At the HISS level, substitutional F on the O site in amorphous Ga-Zn-O (Ga:Zn = 2:1) (site: O, original bond lengths: O–Ga 1.85 and 2.03 Å, O–Zn 2.12 and 2.15 Å) (remark: a learned potential made the glass; not checked against measurements; one site in one model) shows a Fermi level, counted upwards from the conduction band minimum, at which the ion takes two electrons and parts into a neutral O vacancy and a distant ion (charge +1) of 0.06 eV.
At the HSE06 on r²SCAN geometries level, an O atom (bonded to 2 In and 2 Zn at 2.00 to 2.20 Å) in amorphous indium gallium zinc oxide with an atomic ratio of In:Ga:Zn = 5:1:3 (pristine, quenched model 6) (remark: such values missed their lab check; a learned potential made the glass) shows a C_Q(¹⁷O) of 2.22 MHz.
According to harmonic transition-state theory on RPBE//rev-vdW-DF2, the reaction SiBr3N(CH3)2* → SiBr2N(CH3)2* + Br* on Si-terminated Mo5Si3(110) (remark: the reactant is unbound in this method, so this means little) has a log10(k_1/s⁻¹), forward step, T = 200 °C of 5.7, a log10(k_1/s⁻¹), forward step, T = 300 °C of 6.9 and a log10(k_1/s⁻¹), forward step, T = 400 °C of 7.6.
According to r²SCAN+rVV10//rev-vdW-DF2, SiH3CH3 on silicon-terminated tetragonal WSi2(112) with a pre-existing CH3 coverage of 4.8 per nm² (1.24 nm² of surface per periodic cell) (remark: the same calculation in rev-vdW-DF2 missed its lab check on clean surfaces) has an adsorption energy ΔE_ads (exothermic negative) of -0.23 eV and a shift in adsorption energy vs. the clean surface (positive if weaker) of 0.08 eV.
At the HSE06-D3//r²SCAN+rVV10 level, CO adsorbed on fluorinated α-Al2O3(0001), with 5.1 terminal F and 5.1 bridging F per nm² (coverage 0.73 per nm², intact) (remark: not checked against measurements) shows an adsorbate binding energy E_b (more negative = stronger binding) of -0.36 eV.
At the harmonic transition-state theory on r²SCAN+rVV10//rev-vdW-DF2 level, adsorbed NH3 + adsorbed F → adsorbed NH2 + adsorbed HF on Al-terminated Ni2Al3(10-11) (remark: the same calculation in rev-vdW-DF2 missed its lab check on barriers; a lower minimum lies just before the saddle) shows a common logarithm of the rate constant of the forward reaction in s⁻¹ per site, at 200 °C and unit coverages of -3.9, a common logarithm of the rate constant of the forward reaction in s⁻¹ per site, at 300 °C and unit coverages of -1.1 and a common logarithm of the rate constant of the forward reaction in s⁻¹ per site, at 400 °C and unit coverages of 0.9.
According to r²SCAN+rVV10, the band of the bend of SiH bonded to three Si (4 modes per cell) beside the reacting site before the step Ge2H6(g) → GeH3* + GeH3* (at two bonded surface atoms (bare Si and bare Ge)) on otherwise H-saturated Si(110) surface (cell covering 1.3 square nanometres) has a harmonic frequency ω of the band's lowest-frequency mode of 617 cm⁻¹ and a harmonic frequency ω of the band's highest-frequency mode of 636 cm⁻¹.
According to r²SCAN+rVV10, H2O2 adsorbed at the bare (001) face of monoclinic HfO2 (coverage 0.95 per nm², reacted: split into O2H (on Hf) and H (on O), 1 O-H bond opened) (remark: the surface is metastable, as it has a lower form; other products may be lower) has a reactive adsorption energy E_ads vs. gas-phase adsorbate (more negative = stronger binding) of -3.33 eV.
At the r²SCAN+rVV10//rev-vdW-DF2 level, atomic O on Si-terminated NbSi2(10-12) with 13.7 Si per nm² preadsorbed (1.53 nm² of surface per periodic cell) (remark: the same calculation in rev-vdW-DF2 missed its lab check on clean surfaces; the layer has a lower arrangement that the search missed) shows a reaction energy of formation from gaseous H2O and gaseous H2 of -1.43 eV.
According to ωB97X-D3(BJ), gaseous BMe3(NHMe2) (name: (dimethylamine)trimethylboron) has a vibrational zero-point energy of 5.801 eV.
According to r²SCAN, a Zn atom (bonded to 4 O; 3.90 Å from the defect) at an O vacancy (charge +2; the missing O was bonded to 1 Ga and 2 Zn; nearest metals Ga at 1.9 Å, Zn at 2.6 Å, Zn at 3.0 Å, Ga at 3.0 Å and Zn at 3.6 Å) in amorphous oxide of Ga and Zn in the atomic ratio 1:2 (remark: not checked against measurements; a learned potential made the glass; without the cell's charged background, about 0.2 eV higher per unit of positive charge; with the core hole its sign may differ) has an initial-state Zn 1s core-level shift (CLS) from the mean Zn binding energy in the defect-free film of -0.41 eV and an initial-state Zn 1s core-level shift (CLS) from the same atom's binding energy in the pristine structure of 0.09 eV.
According to HSE06-D3(BJ)//r²SCAN+rVV10, the reaction H2(g) + Cl* → H* + HCl(g) (exchange with a surface group; the molecule's H atom bonds to the surface group's Cl atom, and the rest of the molecule stays on the surface) at a surface In atom on otherwise clean 2×2-reconstructed InP(111)A (H adsorbed on a neighbouring P atom, 1.80 nm² slab cell) (remark: not checked against measurements; that state lies past the path's highest saddle) has a precursor-state adsorption energy before reaction (negative = bound) of -0.12 eV.
According to HSE06 on r²SCAN+rVV10 geometries, scandium-doped HfO2, antipolar orthorhombic phase (Pbca), 6.25% of cation sites doped, 1.56% of oxygen sites vacant as compensation (on a (111) polar-phase template at -1% epitaxial strain, in its own energetically favored orientation, one Hf30Sc2O63 quasirandom configuration) (remark: not checked against measurements) has an offset of the highest occupied level from that of the polar Pca2_1 film, aligned at the anions of -0.12 eV and a CBM position referenced to the CBM of the polar Pca21 film, using anion alignment of 0.01 eV.
At the PBEsol ΔSCF on r²SCAN+rVV10 geometries level, a C atom (in C5H16NSi, which has no bond to the surface; bonded to 3 H and Si; C-Si 1.86 Å) of reacted SiMe3(NMe2) (turned into C5H16NSi (with H from the slab, with no bond to the surface)) on α-quartz SiO2(10-10) bearing 7.6 vicinal Si-OH per nm² (at a coverage of 0.76/nm²) (remark: not checked against measurements; other products may be lower) shows an E_B(C 1s) − E_B(C 1s of C bonded to 3 H and one Si in SiMe3(NMe2) gas) of 1.24 eV.
According to optB88-vdW//rev-vdW-DF2, SiH3Cl* → SiH3* + Cl* on the Si-terminated TaSi2(10-12) surface with 7.9 CH3/nm² preadsorbed (1.53 nm² of surface per periodic cell) (remark: not checked against measurements; the surface itself rearranges; an adsorbed state may be short-lived; it may split as it lands; the layer has a lower arrangement that the search missed) has a ΔE of reaction with adsorbates at infinite separation of -0.88 eV.
At the HSE06 level, Mo_i in wurtzite GaN (P6_3mc, no. 186) (charge +3, spin 3/2, about Cs symmetry, nucleus: N with 3 Ga at 1.95 to 1.98 Å and 1 Mo at 2.04 Å, 2.04 Å from the atom with the most spin) shows an a_iso(¹⁴N) of 0.71 MHz, a nitrogen-14 anisotropic hyperfine parameter (A∥ − a)/2 of -1.62 MHz, a ¹⁴N NQCC of -1.19 MHz, an asymmetry parameter η of 0.12, a Voronoi atomic spin population ρ of 0.186 electrons and a net s-electron spin within the atom's projector augmented-wave sphere of 0.003 electrons.